First-principles data

- V6RhGa (space group Pm-3), Au substituting for Rh, 1 in 4: optB88-vdW (remark: doubtful: it includes the strain energy of another functional's geometry) substitution energy 1.1 eV